First-principles data

rearranged form of α-cristobalite SiO2(101) with NH2, recoil ejection of NH2 from the surface, single 6.516 eV recoil event, entire NH2 fragment knocked perpendicularly away from the surface, initially held by 1 N–Si bond with its N atom 0.89 Å lower than the highest atom, lateral cell area 1.63 nm², 0 K | r²SCAN molecular dynamics | change in potential energy ΔU at t = 6.23 fs 1.67 eV | change in potential energy ΔU at t = 14.63 fs 3.52 eV | change in potential energy ΔU at t = 24.56 fs 4.62 eV | change in potential energy ΔU at t = 39.56 fs 5.22 eV | change in potential energy ΔU at t = 58.04 fs 5.52 eV
θ-CuAl2 (space group I4/mcm), Mn on Al's site | r²SCAN (remark: not checked against measurements) | relaxation volume -1.2 Å3 | m_loc (solute) 3.8 μ_B | change in total magnetic moment due to the defect 3.8 μ_B | formation energy sensitivity to equibiaxial tensile strain in the (001) plane, ∂E_form/∂ε -9 meV/% | strain derivative of the defect formation energy under uniaxial tension along [100] -3 meV/%
Ga2O3 in the amorphous state, O atom (bonded to 4 Ga; to 3 Ga without the defect; 2.97 Å from the defect) at interstitial H (charge -1; as a hydroxyl; nearest metals Ga at 2.6 Å, Ga at 2.6 Å, Ga at 2.8 Å, Ga at 2.9 Å and Ga at 3.1 Å) | r²SCAN (remark: not checked against measurements; a learned potential made the glass; metals trap two of the electrons, and in HSE06 such forms are almost never as stable as charge +1; includes a lasting rearrangement of the glass; without the cell's charged background, about 0.2 eV higher per unit of positive charge; with the core hole its sign may differ) | O 1s binding energy shift in the initial-state approximation, relative to the O mean in the pristine film 0.29 eV | O 1s BE shift (initial state only, same atom, defective minus pristine) 0.26 eV
bare Ru(0001) slab, bis(acetylacetonato)dicarbonylruthenium adsorbed on a full inhibitor layer of aniline (bound by aniline → C6H6N* + ½ H2; 1.9 per nm²), less one molecule per cell,, lateral cell area 1.57 nm², under 10 Pa of gas | transition-state theory on rev-vdW-DF2//r²SCAN+rVV10 (remark: not checked against measurements; with estimated vibrations) | log10 of the fractional coverage of physisorbed or chemisorbed intact molecules in equilibrium with the gas at 250 °C, not counting reactions 0.0
W(110) (clean surface), C atom (bonded to H, C and S, and to W of the surface; one of 2 alike) of intact adsorbed thiophene, coverage 0.88 × 10¹⁴ cm⁻² | r²SCAN+rVV10 (remark: at best metastable, as a reacted form is lower) | C-H bond distance 1.08 Å | r(C-C) 1.48 Å | C-S bond distance 1.81 Å | C–W bond length to the surface 2.16 Å | vertical distance above the highest heavy atom of the adsorbate-free surface 2.2 Å
perovskite CaHfO3, (110) film at +2% biaxial strain, space group Pnma, pseudocubic axes a ≤ b | GGA-PBEsol (remark: the same calculation in r2SCAN+rVV10 missed its lab check; r2SCAN+rVV10 missed a lab check of how strain shifts anatase's soft mode) | soft-mode frequency (E ∥ a) 165 cm⁻¹ | wavenumber of the soft transverse optical phonon polarised along b 165 cm⁻¹ | soft phonon frequency for polarization along c 80 cm⁻¹ | relative contribution of the soft mode to the lattice dielectric constant along a 0.11 | relative contribution of the soft mode to the lattice dielectric constant along b 0.11 | soft-mode fraction of the ionic dielectric constant along c 0.43
the reactant complex of the gas-phase reaction Al(CH3)3 + HOSiH2OSiH2OH → Al(OSiH2OSiH2OH)(CH3)2 + CH4, singlet; path: proton relay through the neighboring OH; second reactant: a molecular model of a pair of neighbouring silanols; surface modeled: silica | r²SCAN-D4//ωB97X-D3(BJ) (remark: not checked against measurements) | enthalpy change from the free reactants at 298 K -80.1 kJ mol⁻¹
SnMe4 adsorbed on bare Cu(111), molecular adsorbate, areal density 1.14 nm⁻² | r²SCAN+rVV10 | deformation energy of the surface 0.00 eV | E_def(adsorbate) 0.06 eV | ΔE_int of the deformed adsorbate and slab -0.62 eV | nonlocal correlation contribution to the adsorption energy (dispersion) -0.44 eV
native oxide of tungsten, modeled as amorphous WO3 with 4.1 OH per nm², reaction [C2H3O2]* + HfCl4 → Cl* + [C2H3O2]HfCl3 at a full inhibitor layer of acetic acid (bound by AcOH + OH* → C2H3O2* + H2O; 3.4 per nm²), 1.46 nm² surface unit cell | HSE06-D3(BJ)//r²SCAN+rVV10 (remark: not checked against measurements; an unconfirmed saddle; one patch of a glass that a learned potential made) | transition-state energy relative to the separated reactants 0.69 eV | activation barrier relative to the adsorbed state 2.15 eV
single gas-phase pair of neutral Se and Hf atoms, most stable electronic state found, E = 0 for the dissociated atoms | scalar-relativistic LDA (remark: not checked against measurements; lacks spin-orbit coupling, which matters here) | E_int at R = 1.6 Å 8.206 eV | E_int at R = 1.8 Å -1.495 eV | E_int at R = 2 Å -5.488 eV | E_int at R = 2.2 Å -6.683 eV
solution-phase reaction NH2OH + Si(OH)2(GeH3)2 → Si(OH)2(GeH3)(ONH2) + GeH4 (solvent: water), 1 M undissociated species in pure water, implicit solvent only | LC-ωPBE-D3(BJ)/SMD//B3LYP-D4 (remark: checked against only a few measurements) | Gibbs free energy of reaction at 25 °C -86.6 kJ mol⁻¹
single gas-phase pair of neutral Si and Ge atoms, lowest-energy electronic state found | scalar-relativistic r²SCAN | energy of the highest occupied orbital at an internuclear distance of 0.2 Å -4.15 eV | energy of the highest occupied orbital at an internuclear distance of 0.25 Å -3.54 eV | energy of the highest occupied orbital at an internuclear distance of 0.3 Å -3.03 eV | energy of the highest occupied orbital at an internuclear distance of 0.35 Å -2.43 eV | energy of the highest occupied orbital at an internuclear distance of 0.4 Å -2.62 eV | energy of the highest occupied orbital at an internuclear distance of 0.45 Å -3.23 eV
fivefold site of GaF3(01-12), top Ga atom (originally bonded to 5 F) carrying 1 acac (the surface has 1 F fewer), surface unit cell of 2.01 nm² | r²SCAN+rVV10 | q_Bader(Ga) 2.22 e | total ligand charge by Bader partitioning -0.57 e | displacement of the Ga atom toward the vacuum 0.18 Å | shortest Ga-surface bond distance, d_min 1.88 Å | no. of Ga-surface bonds left 5
a-Ga-Zn-O (cation ratio Ga:Zn = 1:2), O atom (bonded to 1 Ga and 3 Zn; 2.89 Å from the defect) at an O vacancy (charge 0; the missing O was bonded to 2 Ga and 1 Zn; nearest metals Ga at 1.5 Å, Ga at 1.6 Å, Zn at 2.0 Å, Zn at 2.7 Å and Zn at 3.6 Å) | r²SCAN (remark: not checked against measurements; a learned potential made the glass; with the core hole its sign may differ) | O 1s binding energy shift in the initial-state approximation, relative to the O mean in the pristine film 0.46 eV | O 1s BE shift (initial state only, same atom, defective minus pristine) -0.02 eV
4-layer stack of BN in Ab Bc Ca Ab stacking, registry given bottom first, anions in caps | rev-vdW-DF2 with spin-orbit coupling (remark: not checked against measurements) | absolute K-point VBM position (referenced to the vacuum above) -5.622 eV | wavefunction weight on layer 1 from the bottom at the valence band edge Ev 100 % | wavefunction weight on layer 2 from the bottom at the valence band edge Ev 0.00 % | wavefunction weight on layer 3 from the bottom at the valence band edge Ev 0.00 % | wavefunction weight on layer 4 from the bottom at the valence band edge Ev 0.00 % | CBM energy at the M point referenced to the top-surface vacuum level -1.593 eV
polar o-phase (Pca21) Hf0.5Zr0.5O2 (111) film with 2 layers of metal ions and vacuum on both sides, polarization along the c axis, alternating Hf/Zr layers, per 45 Å² surface cell: 4 adsorbed H2O per side, 1 H⁺ moved from the positive to the negative side | r²SCAN+rVV10 (remark: not checked against measurements; the lowest empty level may be a vacuum state; some molecules are loosely bound and turn easily; sensitive to the arrangement of H; the k-mesh can miss a band edge) | E_vac − E_CBM at the positive polar face 1.48 eV | electron affinity (negative polarization face) 0.45 eV | theoretical VBM–CBM gap (counting any surface states) 4.74 eV
solid Al(iPr-guan)2Cl, molecular crystal, space group P21/c, Z = 4 in the primitive cell | rev-vdW-DF2 | average length of the Al–Cl bonds 2.228 Å | average length of the Al–N bonds 1.969 Å | shortest intermolecular Cl···H distance 2.57 Å | minimum intermolecular H–H distance 2.16 Å | shortest intermolecular C···H distance 2.80 Å | shortest intermolecular Al···C distance 4.33 Å
gaseous AlH2(nBu), name: butyldihydridoaluminium | ωB97X-D3(BJ) | zero-point vibrational energy (ZPVE) 3.713 eV
hydroxylated bixbyite Y2O3(111) (3.1 bridging OH per nm²) with adsorbed H2O2, molecular adsorbate, areal density 0.52 nm⁻² | r²SCAN+rVV10 (remark: at best metastable, as a reacted form is lower in r2SCAN+rVV10; a bond of the surface opens) | adsorbate net charge from Bader analysis -0.12 e | VL shift upon adsorption 0.37 eV
Cu2As (space group P4/nmm) | HSE06 (remark: not checked against measurements) | ballistic conductance per unit area across the (001) plane 0.577 ×10¹⁵ S/m² | ballistic conductance per unit area across the (100) plane 0.760 ×10¹⁵ S/m² | ballistic conductance per unit area across the (110) plane 0.759 ×10¹⁵ S/m² | ballistic conductance per unit area across the (101) plane 0.703 ×10¹⁵ S/m² | ballistic conductance per unit area across the (111) plane 0.729 ×10¹⁵ S/m² | orientation-averaged ballistic conductance per unit area 0.703 ×10¹⁵ S/m²
isolated Cu adatom at the B-type step (triangular microfacet) on Pt(111) | transition-state theory on RPBE with PBEsol's prefactor (remark: the same calculation in r2SCAN+rVV10 missed its lab check on barriers; the program warned about an electronic state; only a scale, as the barrier is under 3 kT) | on-terrace surface-diffusion hopping rate per path at 400 °C 1.7e+11 s⁻¹
O interstitial in amorphous In-Ga-Zn-O (In:Ga:Zn = 3:1:1), defect charge -1, three O–In bonds of 2.11, 2.19 and 2.44 Å | r²SCAN (remark: a learned potential made the glass) | Bader charge of that O -0.92 e
gas-phase reaction GaHEt2 → GaHEt + Et | PBE0-D3(BJ) (remark: not checked against measurements) | enthalpy of bond dissociation at 298 K 281.4 kJ mol⁻¹ | reaction entropy ΔSr (298 K, 1 bar) 186 J/(mol K)
layered hexagonal AlN co-doped with 8.33 cat% Ca and 8.33 cat% Si, held flat, epitaxially strained to the (0001) plane of the wurtzite phase at -1% biaxial strain, single Al40Ca4Si4N48 SQS | r²SCAN (remark: not checked against measurements) | a lattice parameter 3.113 Å | c-axis lattice constant 4.579 Å
fcc Ir(111)/Cl/fcc Ir(111) junction with 3.5 Cl atoms per nm², written from bottom to top, close-packed rows parallel, upper lead a twin of the lower | GGA-PBEsol (remark: the same calculation in r2SCAN missed its lab check; an idealized interface) | smallest work of separation among the possible fracture planes 3.12 J/m²
Mo(110)-(2×1) with 0.5 ML of O in threefold hollow sites, surface O atom (bonded to 3 Mo, and to Hf of the adsorbate; 0.2 Å above the adsorbate-free surface's top heavy atom; one of 2 alike) beside intact adsorbed HfI4, coverage 0.89 × 10¹⁴ cm⁻² | PBEsol ΔSCF on r²SCAN+rVV10 geometries (remark: its lab check passed, but had no case like this) | O 1s binding energy (referenced to the Fermi level, calibrated to one measured line) 531.21 eV
an N vacancy near the interface of SiO2 on Si3N4, 5.8 Å into the amorphous Si3N4 from interface 1, at a site bonded to 3 Si | HSE06 (remark: one site in one model; shallow levels aren't counted; includes a wider rearrangement of the stack; probably a metastable form) | stable charge state at the a-Si3N4 VBM 3 e | stable charge q with the Fermi energy at the amorphous Si3N4 conduction-band edge -3 e
gas-phase reaction IrOBr3⁻ → IrBr3⁻ + O | ωB97M-V//ωB97X-D3(BJ) (remark: not checked against measurements; unsure, as CCSD(T) disagrees; a ground state's spin is unsure) | ΔE_diss(0 K) 3.93 eV
single gas-phase pair of neutral Ir and Tl atoms, lowest state found, impact parameter b = 0, vs. Ecm | scalar-relativistic PBE0 (remark: not checked against measurements) | classical turning point at 300 eV 1.041 Å | classical turning point at 1000 eV 0.792 Å | classical turning point at 3000 eV 0.596 Å
reaction MoF6* + SiCl3* → MoF5* + SiCl3F* on the Si-terminated Mo3Si(110) surface | rev-vdW-DF2 (remark: this method missed its lab check; the saddle is only one stage's, and another may be higher; DFT didn't follow the whole path) | activation barrier with respect to the separately adsorbed reactants 0.96 eV
gas-phase dissociative electron attachment e⁻ + SnMe3(OiPr) → SnMe3⁻ + OiPr | PBE0-D3(BJ)//ωB97X-D3(BJ) (remark: not checked against measurements) | thermochemical reaction threshold ΔE(0 K) 1.92 eV
gas-phase ion-pair formation e⁻ + Hf(NH2)3(NMe2) → Hf(NH2)2(NMe2)⁺ + NH2⁻ + e⁻ | B2GP-PLYP-D3(BJ)//ωB97X-D3(BJ) (remark: not checked against measurements) | thermochemical reaction threshold ΔE(0 K) 9.49 eV